conversion of Ru(acac)3 adsorbed on Ru(10-11) to surface-bound Ru(CH$_{3}$C(O)CHC(CH$_{2}$)O)(acac)2 plus one hydrogen adatom, acac: acetylacetonate; RPBE//rev-vdW-DF2 (remark: the barrier may be far too high, as the path may not begin at the reactant's lowest pose); E$_{TS}$ relative to the gas-phase reactant: -0.42 eV
transfer of one Cl atom from adsorbed Al(Me-amd)Cl$_{2}$ to the Al/Ni-terminated NiAl(110) surface to give adsorbed Al(Me-amd)Cl, Me-amd: N,N'-dimethylacetamidinate; RPBE//rev-vdW-DF2 (remark: the saddle has no imaginary mode on a rigid slab; close to its periodic image, so may depend on the cell's size; DFT didn't follow the whole path; the top lies below the separated reactants or products); E$_{TS}$ relative to the gas-phase reactant: 0.25 eV
reaction Ti(CH3)2Cp2* → Ti(cyclo[CCHCHCHCH])(CH3)2(Cp)* + H* on Al-terminated Al3Ti(110) precovered with 2.7 CH3CH(CH2)CH3 per nm², simulation cell of 1.87 nm² in the surface plane; r²SCAN+rVV10//rev-vdW-DF2 (remark: the same calculation in rev-vdW-DF2 missed its lab check on clean surfaces' barriers; the barrier may be too high, as the path starts above the reactants' lowest state); E$_{TS}$ relative to the gas-phase reactant: 0.69 eV
surface reaction SiCl$_{3}$F(ads) → SiCl$_{3}$(ads) + F(ads) on C49-TiSi$_{2}$(021) with Si termination (lattice parameters a < c < b); RPBE//rev-vdW-DF2 (remark: DFT didn't follow the whole path); E$_{TS}$ relative to the gas-phase reactant: 1.06 eV
Si$_{3}$H$_{8}$* dissociation to SiH$_{3}$SiHSiH$_{3}$* and H* on NiSi(010) with mixed Ni/Si termination (indexed with b < a < c); optB88-vdW//rev-vdW-DF2 (remark: the same calculation in rev-vdW-DF2 missed its lab check; further bonds break past the saddle); E$_{TS}$ relative to the gas-phase reactant: -1.32 eV
bond-breaking step MoO$_{2}$Cl$_{2}$* → MoO$_{2}$Cl* + Cl* on hydrogen-precovered molybdenum (110), 10.7 H nm⁻², simulation cell of 1.12 nm² in the surface plane; rev-vdW-DF2 (remark: this method missed its lab check on clean surfaces' barriers); E$_{TS}$ relative to the gas-phase reactant: -3.51 eV; TS energy shift, covered minus clean surface, gas-referenced: 0.98 eV
the reaction Ni(iPr-dad)2* → Ni(CH3CH(CH3)NCHCNCH(CH3)CH3)(iPr-dad)* + H* on Si-terminated NiSi2(111), iPr-dad: 1,4-diisopropyl-1,4-diazabutadiene; RPBE//rev-vdW-DF2; E$_{TS}$ relative to the gas-phase reactant: 1.68 eV
SiH$_{3}$CH$_{2}$CHCH$_{2}$ dissociation into CH$_{2}$CHCH$_{2}$ and SiH$_{3}$ on the Si-terminated (011) surface of IrSi (lattice axes b < a < c); r²SCAN+rVV10//rev-vdW-DF2 (remark: the same calculation in rev-vdW-DF2 missed its lab check; it probably has a faster way to split); E$_{TS}$ relative to the gas-phase reactant: -0.21 eV
reaction HCl* → Cl* + H* on Si-terminated CoSi2(111) precovered with 10.8 O per nm², simulation cell of 1.12 nm² in the surface plane; r²SCAN+rVV10//rev-vdW-DF2 (remark: the same calculation in rev-vdW-DF2 missed its lab check on clean surfaces' barriers; the layer has a lower arrangement that the search missed; the surface itself rearranges; the layer rearranges into a lower form than its reference; may include a further rebuilding of the surface; only an estimate, as no saddle converged; a reactant or product has no intact minimum); E$_{TS}$ relative to the gas-phase reactant: -0.25 eV; TS energy shift, covered minus clean surface, gas-referenced: -0.25 eV
dissociation of adsorbed SiHF$_{3}$ into adsorbed SiF$_{3}$ and H on Ir(211); RPBE//rev-vdW-DF2 (remark: it probably has a faster way to split; DFT didn't follow the whole path); E$_{TS}$ relative to the gas-phase reactant: 1.05 eV
surface reaction SiH$_{2}$Cl$_{2}$(ads) → SiHCl$_{2}$(ads) + H(ads) on Co/Si-terminated CoSi(100) initially covered with 8.5 Cl adatoms per nm², simulation cell of 1.17 nm² in the surface plane; r²SCAN+rVV10//rev-vdW-DF2 (remark: the same calculation in rev-vdW-DF2 missed its lab check on clean surfaces' barriers; the surface itself rearranges; the energy of spin polarization is rev-vdW-DF2's; getting through the layer probably has a higher barrier; the slab's lower magnetic state isn't used; the top lies below the separated reactants or products); E$_{TS}$ relative to the gas-phase reactant: 0.48 eV
the reaction Si2H6* → 2 SiH3* on Si-terminated ZrSi2(021) (axes c < a < b); rev-vdW-DF2 (remark: this method missed its lab check; DFT didn't follow the whole path); E$_{TS}$ relative to the gas-phase reactant: -0.42 eV